Computed values

formula  space group  system  functional  softest optical mode frequency at q = 0 (negative if unstable) [cm-1]
Pb2SSe  C2/m  ε_biax = -1% in the (001) plane  PET-OMAD-S (machine-learned potential)  39.86
FeGa2Si  P63/mmc  ε_biax = -2.4% in the (0001) plane  PET-OMat-S (machine-learned potential)  101.7